Computed values

r2SCAN+rVV10 run on GaH2P3O10·2H2O (No. 13) finished: ΔHf = -1.83 eV atom⁻¹